Computed values

amorphous indium-gallium oxide (3:1 In:Ga), O atom (neighbours Ga at 1.86 Å (which has 4 O), In at 2.13 Å (5 O), In at 2.21 Å (5 O); 2.43 Å from the defect) at an O vacancy (charge +2; the missing O was bonded to 3 In and 1 Ga; nearest metals In at 2.2 Å, Ga at 2.3 Å, In at 2.3 Å, In at 2.8 Å and Ga at 3.1 Å) by r²SCAN (remark: not checked against measurements; a learned potential made the glass; without the cell's charged background, about 0.2 eV higher per unit of positive charge; with the core hole its sign may differ) -> initial-state O 1s binding-energy shift (relative to its element's mean in the defect-free film) 0.62 eV, initial-state O 1s binding-energy shift (relative to the same atom without the defect) 0.66 eV